Simulation summary

Calculations on the complex formed by an arsenic vacancy and a substitutional magnesium impurity at the gallium site in zinc blende GaAs (charge +2, atom: As with 3 Ga at 2.42 to 2.45 Å and 1 Mg at 2.49 Å, 2.5 Å from the defect) with HSE06 ΔSCF on r2SCAN geometries (remark: such values missed their lab check; one k-point can split like atoms by about 0.3 eV) yield an As 3d core-level shift relative to the perfect crystal of 0.02 eV.
Calculations on AlH2(acac) adsorbed on Al/Cu-terminated η2-CuAl(001) (axes b < c < a) (acac: acetylacetonate) with detailed balance with unit sticking on rev-vdW-DF2 (remark: this method missed its lab check on binding energies) yield a log10(k_des/s⁻¹) at 200 °C of -8.5, a log10(k_des/s⁻¹) at 300 °C of -3.5 and a log10(k_des/s⁻¹) at 400 °C of -0.1.
Calculations on the complex formed by a substitutional calcium impurity at the hafnium site and a substitutional carbon impurity at the oxygen site in monoclinic HfO2 (P21/c, No. 14) (charge 0, spin 1, on the O site with 3 Hf at a mean 2.08 Å, about C1 symmetry, nucleus: O with 3 Hf at 2.02 to 2.10 Å, 2.67 Å from the atom with the most spin) with DD-PBE0 on HSE06 geometries (remark: the sign means little, as η is near 1) yield a ¹⁷O NQCC of -0.80 MHz.
With r2SCAN with semicore states, we obtain for an O atom (bonded to 3 In and 1 Ga at 1.92 to 2.34 Å) in amorphous In-Ga oxide (In:Ga = 2:1) (defect-free, quenched sample 4) (remark: such values missed their lab check; a learned potential made the glass) a ¹⁷O NMR quadrupolar coupling parameter C_Q of 3.33 MHz.
With HISS, we obtain for a regular Zr-O bond near the interface of orthorhombic Hf0.5Zr0.5O2(100) on amorphous SiO2 (0.6 Å into the orthorhombic Hf0.5Zr0.5O2 from interface 1, total charge 0, reaction: Zr-O + H2O → Zr-OH + H-O) (remark: one path at one site in one model; not checked against measurements) a reaction energy ΔE_r (E_FS − E_IS) of -0.47 eV.
Calculations on an interstitial metal atom, Zr, in a-SiN:H with hydrogen concentration of 20 at.% (total cell charge +2, mean over cells of the lowest-energy site) with r²SCAN (remark: the glass is a bond-switching model) yield a Q_B(Zr) of 2.38 e and a total spin magnetic moment of 0.0 Bohr magnetons.
Calculations on the reaction SiCl3* → SiCl2* + Cl* (further dissociation; following Si2Cl6 → SiCl3* + SiCl3*; the grafted Si is bonded to one Si of the surface; SiCl3 = trichlorosilyl) on bare Si(100), with buckled dimers (p(2×2)) (1.18 nm² cell) with RPBE//r2SCAN+rVV10 (remark: not checked against measurements) yield an energy change of the reaction of -0.37 eV and a reaction energy for forming the product at the most favorable site found of -0.68 eV.
Calculations on H2O + Si(OH)3(OGeF3) → Si(OH)4 + GeF3(OH) (in water) (purely implicit solvation in pure water, undissociated molecules at 1 M) with r2SCAN-D4/SMD//B3LYP-D4 (remark: checked against only a few measurements) yield a Δ_rG(25 °C) of -11.2 kJ/mol.
Calculations on the band of the bend of OH bonded to two Zn (mixed with the bend of OH bonded to Ga; the higher in wavenumber of 2 such; one mode per cell) at the reacting site before the step O-SiH3* + H2O → O-SiH2(OH)* + H2 (earlier: SiH3(NiPr2) binds at O-H and loses NiPr2 as HNiPr2) on a-InGaZnO4 surface at a coverage of 6.9 OH/nm² (cell covering 1.2 square nanometres) with rev-vdW-DF2 (remark: not checked against measurements; one small patch, and a learned potential made the glass) yield an integrated IR absorption intensity per cell, polarised along the surface normal of 2.2 km/mol.
With r²SCAN, we obtain for ruthenium at the coincidence-lattice interface of molybdenum (110) with the nitrogen-terminated (111) face of TiN (substituting for Mo 2.9 Å from the interface plane, one solute atom per 0.98 nm², matched at 14:13 surface cells, rotated by 0.8°, TiN strained by 0.2% and -2.7%) (remark: not checked against measurements; an idealized interface, with no sites tried inside the TiN) an E_seg relative to a substitutional site in bulk Mo (negative if bound) of -0.55 eV.
Calculations on an ordered monolayer of the thiol C12H10S (R-SH → RS* + ½ H2, R = biphenyl-4-yl) on Ni(111) (clean surface) (2-molecule cell, 4.81 molecules/nm²) with rev-vdW-DF2 (remark: not checked against measurements; uncertain by about 0.2 μB) yield a change in spin moment of the ferromagnetic slab upon adsorption of -0.4 μB per molecule.
Calculations on the dissociation of adsorbed (CH3)3CNH2 into adsorbed CH3C(CH2)(CH3)NH2 and H on CO-precovered Ru(0001) (7.9 CO per nm²) (1.02 nm² of surface per periodic cell) with optB88-vdW//rev-vdW-DF2 (remark: the same calculation in rev-vdW-DF2 missed its lab check on clean surfaces' barriers) yield a barrier height from the adsorbed reactant to the transition state of 0.78 eV and a ΔΔE_TS (covered − clean, each vs. gas phase) of -0.30 eV.
With r²SCAN, we obtain for the F-O pair (F off-centre on a vacant Co site and interstitial O) in Co (Fm-3m) (108-site supercell, 3.79 Å apart, sharing 1 host neighbour, F beside 4 Co, O beside 6 Co) a shortest O-Co interatomic distance of 1.91 Å.
Calculations on (Y, P) co-doped monoclinic Hf0.5Zr0.5O2 (P21/c) with 3.12% Y and 3.12% P on the cation sites (zero external stress, random alloy modelled by one Hf15Zr15YPO64 SQS) with GGA-PBEsol (remark: not checked against measurements) yield a mean electronic dielectric constant of 5.03.
With RPBE//r2SCAN+rVV10, we obtain for the reaction Zr* + PMe3(g) → Zr(PMe3)* at a top Zr atom (originally bonded to 6 F) on amorphous-state ZrF4 (simulation cell with a 1.39 nm² cross-section parallel to the surface) (remark: not checked against measurements; one site of one small amorphous model) a reaction energy of the ligand's uptake of -0.43 eV.
With optB88-vdW//rev-vdW-DF2, we obtain for the Cl adatom on Nb-precovered, Si-terminated NbSi2(10-12) (16.9 Nb/nm²) (1.53 nm² of surface per periodic cell) (remark: the same calculation in rev-vdW-DF2 missed its lab check on clean surfaces; the surface itself rearranges; the layer rearranges into a lower form than its reference; an adsorbed state may be short-lived; the layer is metastable) an E_ads (negative if bound) of -4.97 eV and a shift in adsorption energy vs. the clean surface (positive if weaker) of -1.30 eV.